Computed values

At the mBEEF level, tetragonal BaO4W shows a V/N of 17.3 Å^3/atom.
According to optB88-vdW, Cu9In2Sc (C2/m, no. 12) has a near-Fermi-level density of states (DOS, window half-width ≈ 0.4 eV) of 0.475 states/eV per atom.
At the GAM level, a Tl_Zn center (site 4 of 6) in AgGaS5Zn3 (P1, no. 1) (1 in 12) shows a theoretical largest eigenvalue gap in the neighborhood of the Fermi level of 0.938 eV and a theoretical E_LUMO − E_HOMO of 0.096 eV.
At the HSE12s level, an ultrathin sheet of I6InY shows a conduction band minimum below the vacuum level of 4.50 eV.